DFT (r2SCAN) run on Ir [Fm-3m, cubic], interstitial oxygen diffusion, highest saddle point along the three-dimensional migration path, O with 6 Ir in its first coordination shell finished: shortest O-Ir interatomic distance = 1.92 angstrom, d(O–nearest ideal Ir site) = 1.64 angstrom, oxygen hopping distance = 1.27 angstrom